First-principles data

| compound | symmetry | case | theory | remark | calculated band gap [eV] |
|---|---|---|---|---|---|
| ordered Cd0.25Hg0.75S0.25Se0.25Te0.5 | Cm | - | TPSS | - | 0.00 |
| NbW2C2N | Amm2 | - | DFT (PBEsol) | - | 0.00 |
| MoPt2-type VNi2 | - | -2.4% biaxial strain in the (001) plane, other dimensions held | DFT (r2SCAN) | - | 0.00 |
| Ca3Sn | Pm-3m | - | HISS | - | 0.00 |
| ordered HfS0.5SeTe0.5 | P3m1 | on the lattice of Ge2SSe2Te | r2SCAN+rVV10 | - | 0.00 |
| ordered Mg0.5Cd0.5Cu2O3 | Pmm2 | - | AM05+U | doubtful: a missing or small moment may come from starting with too little spin, or none | 0.00 |
| Cu2PdZn4 | I4/mmm | - | WC+SOC | - | 0.00 |
| Mo5Al | Cmmm | on the lattice of Ta5Al | hybrid DFT (HSE06) | - | 0.00 |